formula, case, method, remark, shortest bond from adsorbate O to surface W [Å]
BuPO3H2 adsorbed on bare W(110), associative (non-dissociative) adsorption at 0.67 nm⁻², rev-vdW-DF2, "at best metastable, as a reacted form is lower in r2SCAN+rVV10", 2.25